Computed values

At the rVV10 level, C4H12Br4FeP [F-43m] (at 0.5 GPa) shows an effective mass of electrons of 8.60 mₑ. According to HSE06+D3, Na2H16SO12 [P-1] (+1.5% biaxial strain in the (001) plane) has an effective mass of electrons of 0.52 mₑ. According to vdW-DF2, scheelite-type MoSrO4 [I4_1/a] (at 16 GPa) has an effective mass of electrons of 2.97 mₑ. At the r²SCAN+rVV10 level, Sc2Si4O11 [P-1] (-1.6% uniaxial strain along [100]) shows an effective mass of electrons of 1.37 mₑ. According to r²SCAN+rVV10, Fr2NiH4 [I4/mmm] (at 1.5 GPa) has an effective mass of electrons of 0.45 mₑ. At the DFT-PBEsol level, GaAl4NP4 [Imm2] (+2% uniaxial strain along [001]) shows an effective mass of electrons of 0.18 mₑ. According to DFT-PBEsol, lithium cadmium nitride (Li4CdN2) [C2/m] (-1.2% biaxial strain in the (0001) plane) (remark: doubtful) has an effective mass of electrons of 0.62 mₑ. According to r²SCAN+D3(BJ), SnZrSSe3 [P21/m] has an effective mass of electrons of 0.80 mₑ.